Computed values

GGA-PBE predicts that ordered Mg0.5Zn0.5O in P3m1 (P3m1 order with 17% unlike pairs) has an E_rel (reference: P3m1 ordering, 33% unlike pairs) of 2.300 meV atom⁻¹.
GGA-PBEsol gives ordered Ga0.5Al0.5As in P3m1 (P3m1 order with 17% unlike pairs) an E_rel (reference: P3m1 ordering, 33% unlike pairs) of -0.801 meV atom⁻¹.
GGA-PBEsol gives Cd2ZnTe3 in P63mc (remark: doubtful: it includes the strain energy of another functional's geometry) an E_rel (reference: P3m1 ordering, 33% unlike pairs) of 0.059 meV atom⁻¹.
GGA-PBE gives TaNbC in P3m1 (P3m1 order with 17% unlike pairs) (remark: doubtful: it includes the strain energy of another functional's geometry) an E_rel (reference: P3m1 ordering, 33% unlike pairs) of 0.854 meV atom⁻¹.